First-principles data

r²SCAN with a full core hole run on a-InGaZnO4 (cooling rate 270 K/ps), O atom (neighbours Zn at 2.00 Å (which has 4 O), In at 2.04 Å (5 O), Ga at 2.04 Å (5 O), In at 2.33 Å (5 O); 2.92 Å from the defect) at an O vacancy (charge 0; the missing O was bonded to 2 In and 2 Zn; nearest metals Zn at 1.7 Å, In at 1.9 Å, In at 2.1 Å, Zn at 2.6 Å and Zn at 3.2 Å) (remark: such values missed their lab check; a learned potential made the glass) finished: O K-edge XANES onset shift (same atom, with defect minus without) = -0.86 eV, shift of the intensity-weighted mean energy of the O K-edge absorption vs. the same atom with the defect absent = 0.03 eV